DFT results

Crystal	Symmetry	Case	Theory	Remark	Result
SnZrAs2I2	P2/m, monoclinic	+1% equibiaxial strain in (100)	PBE+D3(BJ)	doubtful	strain energy Es 0.692 meV/atom
Mo4WC5	Amm2, orthorhombic	+1.6% biaxial strain parallel to (001), zero out-of-plane strain	MACE-MPA-0 (machine-learned potential)	-	strain energy Es 15.32 meV/atom; average of the two in-plane principal stresses (tension taken as positive) 14.52 GPa
SnSrO3	Imma, orthorhombic	+0.75% equibiaxial strain in (001)	rigid-ion Morse (force field)	-	strain energy Es 1.332 meV/atom; average of the two in-plane principal stresses (tension taken as positive) 2.097 GPa
Ti2AgIn	P4mm	+2% uniaxial strain along [100]	PET-OMat-S (machine-learned potential)	-	strain energy Es 0.286 meV/atom; σ_uniaxial (tensile > 0) 0.288 GPa
zinc blende ZnO	-	+3% axial strain in the [111] direction	Tersoff (force field)	-	strain energy Es 5.030 meV/atom; σ_uniaxial (tensile > 0) 4.703 GPa
Cu5AuI6	P3m1, trigonal	-1% equibiaxial strain in (11-20)	MACE-MPA-0 (machine-learned potential)	-	strain energy Es 0.982 meV/atom; average of the two in-plane principal stresses (tension taken as positive) -0.535 GPa
SnPbO2	P4/nmm, tetragonal	-0.8% equibiaxial strain in (001)	PBE+D3(BJ)	-	strain energy Es 1.181 meV/atom; average of the two in-plane principal stresses (tension taken as positive) -1.116 GPa
Cu2KRbO4	Amm2, orthorhombic	+1.6% biaxial strain parallel to (001), zero out-of-plane strain	GGA-PBEsol	-	strain energy Es 2.999 meV/atom; average of the two in-plane principal stresses (tension taken as positive) 1.779 GPa
PtSn3P2	P1	-0.8% biaxial strain in the (001) plane	PET-MAD-S 1.6 (machine-learned potential)	-	strain energy Es 1.333 meV/atom; average of the two in-plane principal stresses (tension taken as positive) -1.114 GPa
Ga2TeSe	P3m1, trigonal	-1.6% axial strain in the [11-20] direction	PBE+D3(BJ)	-	strain energy Es 1.745 meV/atom; σ_uniaxial (tensile > 0) -1.236 GPa
MgZn3O4	I-42m	+1.2% biaxial strain in the (001) plane	AM05	-	strain energy Es 1.119 meV/atom; average of the two in-plane principal stresses (tension taken as positive) 1.053 GPa
RuCr2PdP4	P-3m1, trigonal	-2.4% equibiaxial strain in (0001)	MACE-MPA-0 (machine-learned potential)	-	strain energy Es 10.43 meV/atom; average of the two in-plane principal stresses (tension taken as positive) -5.095 GPa